Simulation summary

Au3In2Ga (space group Cmcm) by r2SCAN meta-GGA => calculated E_gap 0.00 eV
Li3Y3MnS8 (space group R-3m) by r2SCAN meta-GGA => m* of holes parallel to the (001) plane 2.0 m0, c-axis hole mass mh,c 0.62 m0
CsKSiSe₃ (space group C2/m, no. 12) by r2SCAN+rVV10 shifted to the HSE06 gap => RI (long-wavelength limit) 2.03, ion-clamped dielectric constant 4.13, real refractive index (589 nm) 2.11, birefringence in the long-wavelength limit 0.117, birefringence (λ = 589 nm) 0.141, νd 17
Nb₅Ir₄Au (space group P4/mmm, no. 123) by r2SCAN meta-GGA => interband ε2 at 0.5 eV 88, interband ε2 at 0.75 eV 48, interband ε2 at 1 eV 33, interband ε2 at 1.25 eV 21, interband ε2 at 1.5 eV 16, interband ε2 at 2 eV 24
AgPtSbS₃ (space group P2₁2₁2₁, no. 19) by r2SCAN meta-GGA => ratio of bulk to shear moduli (K/G) 2.65, longitudinal acoustic velocity 2.63 km/s, vt 1.32 km/s, average sound speed v_avg 1.48 km/s, T_Debye 157 K, minimum phonon thermal conductivity 0.37 W/(m K)
Y₂HfInN (space group P4/mmm, no. 123) by r2SCAN meta-GGA => net magnetic moment μ 0.16 μ_B/atom
Ni3RuSi2 (space group Pmc21) by r2SCAN meta-GGA => heat of formation -0.54 eV atom⁻¹
C₈H₆Br₂O₂ (space group P2₁/c, no. 14) by r2SCAN+rVV10 => hole effective mass at 8° from the normal to the ab plane 2.5 m0, valence-band hole effective mass at an angle of 8° to a 9.3 m0, hole eff. mass (b direction) 26 m0
La₆CoRhIn₂ (space group P-1, no. 2) by r2SCAN meta-GGA => dNN(La–Co) 2.60 Å, dNN(La–Rh) 2.77 Å, dNN(La–In) 3.42 Å
Ta₆RhIr₅ (space group Immm, no. 71) by r2SCAN meta-GGA => interband ε2 at 3 eV 26, interband ε2 at 5 eV 14
CaBi₂ScO₆ (space group R3, no. 146) by r2SCAN meta-GGA => shear modulus G 41.8 GPa, Young's modulus 112 GPa, Poisson's coefficient ν 0.34, crystallographic density Dx 6.88 g cm⁻³, bulk modulus B 109 GPa, universal anisotropy factor AU 0.23
Y3Co6Ga2 (space group Im-3m) by r2SCAN meta-GGA => principal EFG component Vzz at the Y site 4.60 ×10²¹ V/m², ηQ(Y) 0.00, principal EFG component Vzz at the Co site 1.10 ×10²¹ V/m², ηQ(Co) 0.79, magnitude of the Co quadrupole coupling constant 11.1 MHz, highest-frequency Co NQR line 2.23 MHz
Cs₂RbTl₃Br₆ (space group C2/m, no. 12) by r2SCAN + spin-orbit coupling => spin splitting of the valence band 0.00 meV, valence-band spin-splitting coefficient α 0.00 eV Å, spin-orbit-induced spin splitting in the conduction band 0.00 meV, spin-splitting parameter α of the conduction band 0.00 eV Å
Gd₂ReC₂ (space group Pnma, no. 62) by r2SCAN meta-GGA => band center ε_2p − EF of occupied C states -3.36 eV
Sc6Ag5Sn (space group Immm) by r2SCAN meta-GGA (remark: metallic, and in good metals electrons carry most of the heat) => ratio of bulk to shear moduli (K/G) 2.70, longitudinal acoustic velocity 4.53 km/s, vt 2.25 km/s, average sound speed v_avg 2.53 km/s, T_Debye 275 K, minimum phonon thermal conductivity 0.67 W/(m K)
Ag₅BiF₈ (space group I-4, no. 82) by r2SCAN meta-GGA => effective mass of conduction electrons within the a–b plane 1.5 m0, electron effective mass along [001] 3.6 m0
Ba₂Au₄Zn₃Sn (space group P-4m2, no. 115) by r2SCAN meta-GGA => hyperbolic spectral bandwidth Δ(ħω) 0.00 eV, average interband dielectric loss factor ε″ over the 800–2500 nm band 45
CaMg₁₄VO₁₆ (space group P4/mmm, no. 123) by r2SCAN+U => V 3d orbital occupancy per atom 3.6, DOS-weighted average of E − E_VBM over occupied V 3d states -1.04 eV, O 2p orbital occupancy per atom 5.5, DOS-weighted average of E − E_VBM over occupied O 2p states -4.80 eV
Cs3ThU2O9 (space group P3m1) by HSE06 hybrid DFT => calculated Eg (direct) 3.04 eV
Ag₆AtCl₅ (space group C2/m, no. 12) by r2SCAN meta-GGA => CBM effective mass 0.24 m0
NiRhTe₄ (space group C2/m, no. 12) by r2SCAN+rVV10 => hyperbolic spectral bandwidth Δ(ħω) 0.00 eV, average interband dielectric loss factor ε″ over the 800–2500 nm band 35
Ni₉Se₈ (space group Fm-3m, no. 225) by r2SCAN meta-GGA => mean Bader atomic volume of nickel 12.2 Å^3, mean Bader atomic volume of selenium 22.3 Å^3
CrGeON (space group P4/mmm, no. 123) by r2SCAN meta-GGA => free-carrier plasma frequency 5.87 eV, root-mean-square Fermi velocity 6.72 ×10⁵ m/s, ρ0 × λ 10.1 ×10⁻¹⁶ Ω m², minimum unscreened plasma frequency 2.50 eV, maximum plasma energy ħω_p 6.97 eV, ρλ product along the best axis 7.33 ×10⁻¹⁶ Ω m²
KLiZrS₃ (space group P2₁/m, no. 11) by r2SCAN meta-GGA => m*_DOS (electrons) 2.5 m0, conduction band effective density of states Nc at 300 K 1e+20 cm^-3, energy difference between the first and second conduction bands 0.25 eV, hole mass 1.2 m0, hole DOS mass mdh 4.2 m0, effective density of states in the valence band at 300 K 2.2e+20 cm^-3
YbRu₂Si₂ (space group I4/mmm, no. 139) by r2SCAN meta-GGA => mean Bader atomic volume of ytterbium 15.1 Å^3, mean Bader atomic volume of ruthenium 19.7 Å^3, mean Bader atomic volume of silicon 14.1 Å^3
Sc₃Pd₂ (space group P4/mbm, no. 127) by r2SCAN meta-GGA => intensity reflection coefficient at 450 nm 37 %, intensity reflection coefficient at 550 nm 52 %, intensity reflection coefficient at 633 nm 59 %, intensity reflection coefficient at 650 nm 60 %
BaSbAsO₆ (space group P312, no. 149) by r2SCAN shifted to the HSE06 gap => RI (long-wavelength limit) 1.80, ion-clamped dielectric constant 3.23, real refractive index (589 nm) 1.82, birefringence in the long-wavelength limit 0.029, birefringence (λ = 589 nm) 0.032, νd 48
UMoB₄ (space group Cmmm, no. 65) by r2SCAN meta-GGA => average Bader charge of U 1.63 e, average Bader charge of Mo 0.72 e, average Bader charge of B -0.59 e
CePa₈ (space group I4/mmm, no. 139) by r2SCAN meta-GGA => CIE L* 88, CIELAB a* -1, b* value 2, CIELAB chroma 2
YAu3Zn3 (space group R-3) by r2SCAN meta-GGA => average Bader charge of Y 1.79 e, average Bader charge of Au -0.90 e, average Bader charge of Zn 0.31 e
Ca₂AcBiO₆ (space group R3, no. 146) by r2SCAN meta-GGA => mean Bader atomic volume of calcium 12.2 Å^3, mean Bader atomic volume of bismuth 13.4 Å^3, mean Bader atomic volume of actinium 22.5 Å^3, mean Bader atomic volume of oxygen 16.1 Å^3
La₅Mg₂Mn₃O₁₅ (space group P-1, no. 2) by r2SCAN+U => calculated E_gap 0.79 eV